First-principles data

harmonic transition-state theory on RPBE//rev-vdW-DF2 run on the reaction Al(dmap)I2* → AlI2* + dmap* on Al/Cu-terminated η2-CuAl(001) (axes b < c < a), dmap: 1-dimethylamino-2-propoxide finished: log10 k_fwd (s⁻¹) at 200 °C = 6.1, log10 k_fwd (s⁻¹) at 300 °C = 7.4, log10 k_fwd (s⁻¹) at 400 °C = 8.3, log10 of the reverse reaction rate per site in s⁻¹ at unit coverages and 300 °C = 9.0, log₁₀ of the surface reaction probability per collision from the gas phase at 300 °C = -6.0
HSE06 run on O_i point defect near the interface of a-HfO2 on a-InGaZnO4, inside the amorphous HfO2 film, 5.5 Å off interface 2, +2 state bonded to 2 hafnium and 1 oxygen, -2 state bonded to 3 hafnium (remark: one site in one model; the defect moves or rebonds away from this site; not converged with the cell's size; its depth differs with its charge; this method missed its lab check) finished: effective correlation energy U for defect charge q = -1 = -0.46 eV
optB88-vdW//rev-vdW-DF2 run on the reaction CH3CH2OH* → CH3CHOH* + H* on Ir(111) precovered with 2.9 PF3 per nm², 1.03 nm² cell (remark: the same calculation in rev-vdW-DF2 missed its lab check on clean surfaces' barriers; any barrier to entering the layer is left out) finished: transition-state level on the energy profile, with the gas-phase reactant as zero = -0.18 eV
PBEsol on rescaled r²SCAN geometries run on NiSi (Pnma, No. 62), pair of substitutional As on the Si site and off-centre substitutional O on the Ni site, MnP prototype, 96-site cell, pair distance d = 4.28 Å vs 3.93 Å between their ideal sites, no host neighbors in common, O 3-fold coordinated by Si (remark: not checked against measurements; may include binding to the vacancy beside O) finished: binding energy (positive for attraction) = 0.018 eV
HSE06 (relaxed in HSE06) run on interstitially incorporated H2 molecule in amorphous gallium-zinc oxide (Ga:Zn molar ratio of 2:1) (remark: a learned potential made the glass; not checked against measurements) finished: site-to-site standard deviation of the lowest activation energy for a single H2 hop (sites beside voids, charge 0) = 0.38 eV
PBEsol on HSE06 geometries run on anatase TiO2, Cr dopant on a Ti site (Cr_Ti), charge 0, spin 1, about C2v symmetry, nucleus: Cr with 6 O at 1.77 to 2.06 Å, part of the defect and with the most spin finished: Voronoi spin population of the atom = 1.829 electrons
DD-PBE0 on HSE06 geometries run on monoclinic HfO2 (P21/c, No. 14), defect pair of a Nb dopant on a Hf site and a Ba dopant on a Hf site (Nb_Hf–Ba_Hf), charge 0, spin 1/2, about C1 symmetry, nucleus: Ba with 8 O at 2.41 to 3.27 Å, part of the defect, 4.42 Å from the atom with the most spin (remark: this charge is never the stable one; the isotropic part lacks core polarization) finished: isotropic ¹³⁷Ba hyperfine coupling a = 84.3 MHz, anisotropic ¹³⁷Ba hyperfine parameter b (A∥ = a + 2b) = 27.7 MHz
BEEF-vdW on rev-vdW-DF2 geometries run on bare Ni(111), ordered monolayer of the thiol C6H6S (R-SH → RS* + ½ H2, R = phenyl), 4.81 molecules per nm², 2 per cell (remark: not checked against measurements) finished: monolayer formation energy per molecule from the uncoated substrate and the vapor (negative values favorable) = -1.32 eV, work function Φ of the uncoated substrate = 5.28 eV
ωB97M-V/SMD//B3LYP-D4 with no outer waters run on aqueous conversion of [Hf(C2H5O2)(OH)(H2O)6]²⁺ (dodecahedral, singlet, ligand bound by 1 alcohol O, protonated at alcohol O) to [Hf(C2H5O2)(OH)(H2O)4]²⁺ (octahedral, singlet, ligand bound by 1 alcohol O, protonated at alcohol O), balanced by liquid water; ligand, in any protonation state: ethylene glycol (remark: not checked against measurements) finished: standard free energy change ΔG° at 25 °C = -4.8 kJ/mol
TASK run on hydrogen interstitial (H_i) in the vicinity of the monolayer MoS2/a-SiO2 interface, 7.7 Å from interface 2 in a-SiO2, bonded to 1 O for q = +1 and to 1 Si for q = -1 (remark: one site in one model; a metastable level in HSE06; the same calculation in HSE06 missed its lab check) finished: 0/-1 transition energy above the valence-band top of single-layer MoS2 = 1.21 eV
PBEsol run on thulium-doped ZrO2 in the polar Pca2_1 phase, Tm on 6.25% of cation sites with compensating V_O on 1.56% of O sites, zero stress, single Zr30Tm2O63 SQS, single domain, axis 1 ∥ long axis, axis 3 ∥ P (fluorite reference) (remark: not checked against measurements) finished: piezoelectric tensor component d33 = -2.3 pm/V, piezoelectric tensor component d31 = -1.2 pm/V, piezoelectric tensor component d32 = -3.2 pm/V, piezoelectric tensor component d15 = -2.4 pm/V, piezoelectric tensor component d24 = 9.9 pm/V, d33,f piezo coefficient of a clamped thin film (c-axis direction) = -3.79 pm/V
harmonic transition-state theory on r²SCAN+rVV10//rev-vdW-DF2 run on reaction Cu(acac)2* → Cu(acac)* + acac* on Al/Cu-terminated θ-CuAl2(101), acac: acetylacetonate (remark: the same calculation in rev-vdW-DF2 missed its lab check on barriers; it probably has a faster way to split; no saddle was found on the path; further bonds break past the saddle) finished: log10 k_fwd (s⁻¹) at 200 °C = 13.0, log10 k_fwd (s⁻¹) at 300 °C = 13.1, log10 k_fwd (s⁻¹) at 400 °C = 13.1, log10 of the reverse reaction rate per site in s⁻¹ at unit coverages and 300 °C = 8.7, log₁₀ of the surface reaction probability per collision from the gas phase at 300 °C = 0.0
HSE06-D3(BJ)//r²SCAN+rVV10 run on α-cristobalite SiO2(101) with 4.9 NH2 per nm², etch step (*O)3SiF + HF(g) + H2O(g) → (*O)2SiF2 + *OH + H2O(g) (HF breaking the Si-O back bond, with H2O as the proton's relay), 1.63 nm² cell (remark: the surface is metastable, as it has a lower form) finished: calculated Eg of the thin slab before reaction, surface states included = 5.93 eV, energy of the highest occupied state of the initial slab, referenced to vacuum = -6.62 eV, E_LUMO − E_vac of the slab before reaction = -0.69 eV, calculated thin-slab E_gap incl. surface states after reaction and desorption of any volatile product = 6.05 eV, highest occupied energy level of the slab relative to vacuum after the reaction step and removal of any gaseous product = -6.83 eV, vacuum-referenced energy of the slab's lowest unoccupied state after reaction and desorption of any volatile product = -0.78 eV
r²SCAN + Landauer transport run on Σ3 (111) symmetric tilt grain boundary about the [1-10] axis in CsCl-type RuAl, with Ta substituting for Ru, areal solute density 1.62 atoms/nm² (remark: this method missed its lab check on pure metals' clean boundaries; may not be converged) finished: solute-induced increase in specific grain boundary resistance = 0.16 fΩ m², RA product = 1.66 fΩ m², mean electron reflectivity = 69.8 %, Landauer conductance divided by cross-sectional area = 0.4198 ×10¹⁵ S/m²
r²SCAN with a full core hole run on amorphous 2:1:3 indium-gallium-zinc oxide, mean spectrum of 8 random O atoms, non-defective cell, melt-quench realization 2, spectrum broadened by 1 eV, photon energies calibrated using the experimental ZnO peak (remark: such values missed their lab check; a learned potential made the glass) finished: X-ray absorption onset E_onset at the O K edge (0.25 Mb criterion) = 531.97 eV, center of gravity of the O K-edge absorption from 528 to 548 eV = 538.42 eV, photon energy hν of the single maximum in the O K-edge photoabsorption cross-section = 534.8 eV
r²SCAN+rVV10 run on (001) SnF4, reaction Sn(NMe3)* + NMe3(g) → Sn(NMe3)2* at a top Sn atom (originally bonded to 6 F), surface area of 1.65 nm² per cell (remark: not checked against measurements; a state may be metastable) finished: reaction energy of the ligand's uptake = 0.58 eV
r²SCAN run on BaF2 (Fm-3m, No. 225), C1 (fluorite) structure, fully relaxed tensile deformation in the [111] direction (remark: this method missed its lab check) finished: ideal tensile strength (first maximum of the true stress) = 6.16 GPa, theoretical strength as a fraction of the modulus of elasticity E = 0.089
r²SCAN+rVV10//rev-vdW-DF2 run on HCHO on MeCp-covered Ru(0001) (MeCp coverage 1.9 nm⁻²), in-plane cell area 1.59 nm² (remark: the same calculation in rev-vdW-DF2 missed its lab check on clean surfaces; the clean surface's cell may differ in width) finished: adsorption energy penalty vs. the clean surface (positive = weaker binding) = -0.10 eV
ωB97X-D3(BJ) run on pre-reactive complex for the protonolysis reaction TaF5 + PH3 → Ta(PH2)F4 + HF in the gas phase, 2S+1 = 1 finished: r(H–F) for the bond made in the reaction = 3.21 Å, Mayer bond order of the H–F bond formed in the reaction = 0.00
r²SCAN on HSE06 geometries run on sapphire (Al2O3), defect pair of a N dopant on an O site and a Ca dopant on an Al site (N_O–Ca_Al), charge +1, spin 1/2, about C1 symmetry, nucleus: N with 1 O at 1.42 Å, 2 Al at 1.88 to 1.90 Å and 1 Ca at 2.40 Å, part of the defect and with the most spin (remark: this charge is never the stable one; in a test radical the isotropic part was over 25% off the all-electron value) finished: ¹⁴N isotropic hyperfine coupling constant = 47.5 MHz, ¹⁴N anisotropic hyperfine constant b (A∥ = a + 2b) = 33.7 MHz
PBE0-D3(BJ)//ωB97X-D3(BJ) run on ligand-exchange pathway from Ga(C2H5)3 + SiCl(CH3)3 to Ga(C2H5)2Cl + Si(CH2CH3)(CH3)3 in the gas phase (remark: not checked against measurements) finished: ΔHr(T = 298 K) = -45.0 kJ/mol
r²SCAN run on a-InGaO (In:Ga = 1:5), O atom (bonded to 1 In and 2 Ga; 2.65 Å from the defect) (the higher in coupling of 2 such) at interstitial H (charge -1; as H on metal; nearest metals Ga at 1.6 Å, In at 2.0 Å, In at 3.3 Å, Ga at 3.4 Å and Ga at 3.5 Å) (remark: such values missed their lab check; a learned potential made the glass; usually not the lowest form at this charge) finished: ¹⁷O NMR quadrupolar coupling parameter C_Q = -3.46 MHz, EFG asymmetry parameter η = 0.49
HSE06 on r²SCAN+rVV10 geometries run on polar orthorhombic (Pca21) ZrO2 with Sr on 6.25% of the cation sites and W on 6.25% of the cation sites, zero external stress, single Zr28Sr2W2O64 SQS cell, concerted ferroelectric switching by O migration across the cation layers via Pbcm (remark: not checked against measurements) finished: ferroelectric switching barrier = 142.7 meV per formula unit
LC-ωPBE-D3(BJ)/SMD//B3LYP-D4 run on the aqueous reaction C6H16Si4 (SMILES C1[SiH]2C[SiH]3C[SiH]1C[SiH](C2)C3) + H2O → C6H18OSi4 (SMILES C[SiH]1C[SiH]2C[SiH](O)C[SiH](C1)C2), undissociated molecules at 1 mol/L in pure water, no explicit solvent (remark: checked against only a few measurements) finished: ΔrG(25 °C) = -47.1 kJ/mol